DFT results

At the HSEsol level, ordered Sc2MnFeSi1.5Ge0.5 (Pm) (superlattice, 4/4 stacking) shows an electronic DOS in a window of about ±0.4 eV centered on the Fermi energy of 0.381 states/eV per atom, a degree of spin polarisation around EF of -42.06 % and a highest spin magnetic moment among all atomic sites of 3.996 μ_B.